DFT results

cubic W (Pm-3n), Ca impurity / r2SCAN meta-GGA (remark: this method missed its lab check on differences between solutes) / Q$_{vac}$ (equilibrium, from the most stable site): 5.93 eV
cubic Ta (Im-3m), Sb impurity / r2SCAN meta-GGA (remark: this method missed its lab check on differences between solutes) / Q$_{vac}$ (equilibrium, from the most stable site): 3.72 eV
cubic Nb (Im-3m), Y impurity / PBEsol on r2SCAN geometries (remark: the same calculation in r2SCAN missed its lab check on differences between solutes) / Q$_{vac}$ (equilibrium, from the most stable site): 2.85 eV
hexagonal Re (P6$_{3}$/mmc), Hf impurity / RPBE on r2SCAN geometries (remark: the same calculation in r2SCAN missed its lab check on differences between solutes) / Q$_{vac}$ (equilibrium, from the most stable site): 4.23 eV